## reaction MoCp(CO)2(NO)* → MoCp(CO)(NO)* + CO* on Mo(110) precovered with 1.1 (Cp) per nm², 1.75 nm² cell
optB88-vdW//rev-vdW-DF2 results
remark: the same calculation in rev-vdW-DF2 missed its lab check on clean surfaces' barriers; the barrier may be too high, as the path starts above the reactants' lowest state; the clean surface's value is doubtful
change in transition-state energy from the clean surface, with both energies relative to the gas: 0.07 eV

## reaction Ru(tmm)(CO)3* → Ru(tmm)(CO)2* + CO* on Ru(0001) precovered with 3.1 tmm per nm², 1.59 nm² cell, tmm: trimethylenemethane
RPBE//rev-vdW-DF2 results
remark: getting through the layer probably has a higher barrier; it binds differently on the clean surface; the clean surface's value is doubtful
change in transition-state energy from the clean surface, with both energies relative to the gas: 4.80 eV

## reaction Rh(acac)3* → Rh(acac)2* + acac* on Rh(111) precovered with 3.8 NH per nm², 1.57 nm² cell, acac: acetylacetonate
optB88-vdW//rev-vdW-DF2 results
remark: the same calculation in rev-vdW-DF2 missed its lab check on clean surfaces' barriers; only an estimate, as no saddle converged; the clean surface's value is doubtful
change in transition-state energy from the clean surface, with both energies relative to the gas: 1.44 eV

## reaction Mo(N(CH3)2)4* → Mo(N(CH3)2)3* + N(CH3)2* on Si-terminated tetragonal MoSi2(112) precovered with 15.7 Si per nm², 1.65 nm² cell
rev-vdW-DF2 results
remark: this method missed its lab check on clean surfaces' barriers; the barrier may be too high, as the path starts above the reactants' lowest state; the search may have missed a lower arrangement of the layer; the layer is metastable; the clean surface's value is doubtful; the clean surface's cell may differ in width; it binds differently on the clean surface
change in transition-state energy from the clean surface, with both energies relative to the gas: -0.94 eV